DFT results

crystal & symmetry & case & method & remark & result \\
\hline
AlN (aluminum nitride) & P6$_{3}$mc, #186 & periodically ordered alloy containing 1 Zn_Al per 8 Al lattice sites, B4 parent lattice, cell formula Al$_{7}$ZnN$_{8}$, cell symmetry P3m1, total charge 0, shear plane (10$\bar{1}$0), shear direction [$\bar{1}$2$\bar{1}$0], all other stresses zero & DFT (PBEsol) & not checked against measurements; the magnetic moment jumps along the path; earlier instabilities weren't tested & ideal shear strength τ$_{max}$ (first peak of true stress vs. strain) 14.4 GPa; engineering shear strain at peak shear stress 22.7 %; change in ideal shear strength relative to the pure host -14.3 % \\
Si & Fd-3m & ordered alloy with Al on 1 of 16 Si sites, neutral Si15Al cell of symmetry F-43m, in shear on (111) along [11-2], other stresses relaxed & HSE06 on r2SCAN geometries & not checked against measurements; earlier instabilities weren't tested & ideal shear strength τ$_{max}$ (estimated at the strain where the r2SCAN stress peaks) 8.51 GPa \\
C & Fd$\bar{3}$m, #227 & sheared along [001] on (110), cell otherwise free to relax & HSE06 on r2SCAN geometries & the same calculation in r2SCAN missed its lab check & ideal shear strength τ$_{max}$ (estimated at the strain where the r2SCAN stress peaks) 101.6 GPa \\